Simulation summary

ωB97M-V with measured sublimation enthalpies run on balanced reaction RuO4(g) + 2 N2H4(g) ⟶ Ru(s) + 4 H2O(g) + 2 N2(g) (remark: this method missed its lab check) finished: reaction enthalpy at 298 K = -11.26 eV
ωB97M-V with measured sublimation enthalpies and rev-vdW-DF2's formation energy of the solid run on reaction Ni(acac)2(g) + 5 AlH(CH3)2(g) → NiAl3(s) + 2 AlH2(acac)(g) + 2/7 CH2CCHCCH(g) + 29/14 H2(g) + 60/7 CH3(g), acac: acetylacetonate (remark: this method missed its lab check) finished: reaction enthalpy at 298 K = 9.91 eV
ωB97M-V with measured sublimation enthalpies run on the reaction 1/2 [NiCl2]2(g) + 1/3 SiH3CH3(g) → Ni(s) + 1/3 SiCl3CH3(g) + HCl(g) (remark: this method missed its lab check) finished: reaction enthalpy at 298 K = -1.47 eV
CCSD(T) with measured sublimation enthalpies run on reaction Ir(MeCp)(chd)(g) → Ir(s) + chd(g) + 17/18 cyclo[C(CH2)CHCHCHCH](g) + 1/3 CH4(g), chd: 1,3-cyclohexadiene finished: reaction enthalpy at 298 K = 0.90 eV
CCSD(T) with measured sublimation enthalpies and rev-vdW-DF2's formation energy of the solid run on the reaction Ni(CO)4(g) + Al(CH3)3(g) → NiAl(s) + 3/2 C2H6(g) + 4 CO(g) finished: reaction enthalpy at 298 K = -0.20 eV
CCSD(T) with measured sublimation enthalpies and rev-vdW-DF2's formation energy of the solid run on the reaction TiCl4(g) + 13/3 Al(CH3)3(g) + 13/2 H2(g) → Al3Ti(s) + 4/3 AlCl3(g) + 13 CH4(g) finished: reaction enthalpy at 298 K = -9.17 eV
ωB97M(2) with measured sublimation enthalpies and rev-vdW-DF2's formation energy of the solid run on reaction NbF5(gas) + 13/2 SiH2I2(gas) ⟶ NbSi2(solid) + 5/4 SiF4(gas) + 13/4 SiI4(gas) + 13/2 H2(gas) (remark: the same calculation in ωB97M-V missed its lab check) finished: reaction enthalpy at 298 K = -4.61 eV
ωB97M(2) with measured sublimation enthalpies and rev-vdW-DF2's formation energy of the solid run on reaction Sc(N(CH3)2)3(g) + 3 [Al(CH3)2Cl]2(g) + 3 H2(g) → Al3Sc(s) + 3 Al(CH3)Cl2(g) + 3 HCN(g) + 12 CH4(g) (remark: the same calculation in ωB97M-V missed its lab check) finished: reaction enthalpy at 298 K = 0.68 eV